DFT results

With r2SCAN meta-GGA, we obtain for RbEuO2 (R-3m, No. 166) (remark: without LO-TO splitting) a top optical phonon of 441 cm-1. Calculations on TbPtSb (F-43m) with r2SCAN meta-GGA (remark: without LO-TO splitting) yield a top optical phonon of 153 cm-1. With r2SCAN+U, we obtain for RbW3Cl9 (P-3, No. 147) (remark: without LO-TO splitting) a top optical phonon of 334 cm-1. With r2SCAN+U, we obtain for BaV10O15 (Cmce, No. 64) (remark: without LO-TO splitting) a top optical phonon of 649 cm-1. With r2SCAN meta-GGA, we obtain for Mg2InSbN4 (Pmn21, No. 31) (remark: without LO-TO splitting) a top optical phonon of 708 cm-1. With r2SCAN meta-GGA, we obtain for ZrNi2Si2 (I4/mmm) (remark: without LO-TO splitting) a top optical phonon of 491 cm-1. With r2SCAN meta-GGA, we obtain for YAu2(SO4)4 (C2/m, No. 12) (remark: without LO-TO splitting) a top optical phonon of 1236 cm-1. Calculations on SrHgAs2O7 (P-1) with r2SCAN meta-GGA (remark: without LO-TO splitting) yield a top optical phonon of 898 cm-1.